* H-covered Si(100)-(2×1) at 1 ML (one H per dimer atom), reaction Si-H* + B2H6 → Si-B2H5* + H2 (ligand exchange on a hydrogen-ended surface), periodic surface cell, 1.18 nm²: ωB97M-V//r2SCAN+rVV10 with a CCSD(T) cluster correction (remark: not checked against measurements) binding energy before reaction (negative if bound) -0.26 eV